Calculated properties

α-cristobalite SiO₂(101) slab terminated with NH₂ at 4.9 groups/nm², reaction N-H* + HfCp(NMe2)3 → N-Hf(NMe2)3* + CpH (HfCp(NMe2)3 = (cyclopentadienyl)tris(dimethylamido)hafnium), 1.63 nm² surface unit cell by HSE06-D3(BJ)//r2SCAN+rVV10 (remark: r2SCAN+rVV10 missed its lab check on barriers; a higher saddle may lie on the way; a lower path may exist; the slab has a lower form; the surface is metastable, as it has a lower form) -> barrier height measured from the adsorbed state 1.74 eV, transition-state energy relative to the separated reactants 0.79 eV
HfO₂(-111) (monoclinic, hydroxylated, terminal OH 2.3/nm², bridging OH 2.3/nm²), reaction [C6H6N]* + MoCl5 → Cl* + [C6H6N]MoCl4 at a full inhibitor layer of aniline (bound by aniline + OH* → C6H6N* + H2O; 4.6 per nm²), 1.31 nm² surface unit cell by r2SCAN+rVV10 (remark: an unconfirmed saddle) -> Bader partial charge on the reacting Hf atom in the transition-state structure 2.70 e
bare Ru(0001), reaction [C5HF6O2]* + RuO4 → [C5HF6O2]O2RuO2* at a full inhibitor layer of hexafluoroacetylacetone (enol) (bound by Hhfac → C5HO2F6* + ½ H2; 2.5 per nm²), 1.57 nm² cell, gas at 10 Pa by transition-state theory on rev-vdW-DF2//r2SCAN+rVV10 (remark: not checked against measurements; with estimated vibrations) -> log k (base 10, k in s⁻¹) for the surface reaction from the adsorbed state at 250 °C 1.5
pristine (100) surface of TiN, reaction NiCp2 → Ni(C5H5)* + C5H5* (NiCp2 = bis(cyclopentadienyl)nickel) at a full inhibitor layer of aniline (bound by aniline → C6H6N* + ½ H2; 4.5 per nm²), less one molecule per cell,, A = 1.78 nm², P = 10 Pa by transition-state theory on r2SCAN+rVV10 (remark: not checked against measurements; from a constrained structure, not a true saddle; with estimated vibrations) -> log10 of the first-order pre-exponential factor for reaction of the adsorbed species in s⁻¹ at 250 °C 12.9, log k (base 10, k in s⁻¹) for the surface reaction from the adsorbed state at 250 °C -22.9